Compound & Space group & Case & Functional & Remark & Ideal biaxial strength (first maximum of the true stress) [GPa] & Biaxial ε_eng at σ_peak [%] \\
\hline
InAs & F-43m & (111) equi-biaxial tensile straining with free Poisson relaxation perpendicular to the plane & GGA-PBEsol & not checked against measurements & 9.78 & 20 \\
GeTe & R3m & polar rhombohedral structure, in biaxial tension in (0001), equal strains in the plane, free along its normal & GGA-PBEsol & not checked against measurements; in r2SCAN an instability sets in before the peak & 7.21 & 16 \\
GaSb & F-43m & (100) equi-biaxial tensile straining with free Poisson relaxation perpendicular to the plane & GGA-PBEsol & not checked against measurements & 5.72 & 12 \\